Computed values

MgHfAgZn in No. 216 by BEEF-vdW -> lowest optical-branch frequency at the BZ center (negative for an imaginary mode) 110.0 1/cm
Mg2Zn2S3Te in No. 38, under 1 GPa pressure by PET-OMat-S (machine-learned potential) -> lowest optical-branch frequency at the BZ center (negative for an imaginary mode) 47.09 1/cm
chalcopyrite ZnGeSb2 by DFT-HSE06 -> lowest optical-branch frequency at the BZ center (negative for an imaginary mode) 54.82 1/cm
In2Al4P3As3 in No. 156 by r²SCAN+D4 -> lowest optical-branch frequency at the BZ center (negative for an imaginary mode) 39.82 1/cm, mean high-frequency relative permittivity 8.392, long-wavelength index of refraction (isotropic average) 2.897
Cs3CuF6 in P-1 by HISS -> lowest optical-branch frequency at the BZ center (negative for an imaginary mode) 29.61 1/cm
YZrN2 in No. 123 by MACE-MPA-0 (machine-learned potential) -> lowest optical-branch frequency at the BZ center (negative for an imaginary mode) 178.2 1/cm
RbKLiAs in P21/m by DFT-r2SCAN -> lowest optical-branch frequency at the BZ center (negative for an imaginary mode) 52.99 1/cm
ZrS3 in No. 11, uniaxially strained by -1.5% along [010] by r²SCAN+D3(BJ) -> lowest optical-branch frequency at the BZ center (negative for an imaginary mode) 83.64 1/cm